Computed values

A Ga atom (bonded to 4 O; 2.96 Å from the defect) at an O vacancy (charge +2; the missing O was bonded to 2 In and 2 Ga; nearest metals Ga at 2.0 Å, Ga at 2.3 Å, In at 2.5 Å, In at 2.5 Å and Ga at 3.0 Å) in non-crystalline InGaZnO<sub>4</sub> formed by cooling at 3 kelvin per picosecond was studied in HSE06 on r2SCAN geometries (remark: such values missed their lab check; a learned potential made the glass), where its nuclear quadrupole coupling constant C_Q of ⁷¹Ga equals 16.2 MHz.